Simulation summary

[SevenNet-l3i5 (machine-learned potential)] Ru2FePb [Fm-3m]: lowest zone-center optical phonon frequency (negative if imaginary) = 96.28 cm⁻¹
[DFT-LDA] ordered Si0.25Ge0.75 [P3m1]: lowest zone-center optical phonon frequency (negative if imaginary) = 51.63 cm⁻¹